Experiment gives Mo3Y2O12 (phase not stated) an optical gap of 4.1 eV (undoped, sol-gel sample, absorbs water, optical absorption). HSE06 gives Mo3Y2O12 (R-3c) a calculated band gap E_g of 5.47 eV.